Calculated properties

Within PBEsol ΔSCF on r²SCAN+rVV10 geometries, a surface Co atom (bonded to 9 Co, and to N of the adsorbate; 0.2 Å above the adsorbate-free surface's top heavy atom; one of 2 alike) beside the adsorbed product of the step SiH3(NiPr2) → SiH3* + NiPr2* on bare Co(0001) surface (at a coverage of 1.19/nm²) (remark: its lab check passed, but had no case like this; its calibration, in a metal, may not carry over; the product may have lower forms; about the mean of a spin-split line) is found to have an EB(Co 2p3/2) (EF = 0, calibrated to one experimental line) of 778.26 eV.